{"compound": "CaNi2AlGa", "space_group": "No. 119", "method": "MACE-MPA-0 (machine-learned potential)", "volume per atom [Å³/atom]": 17}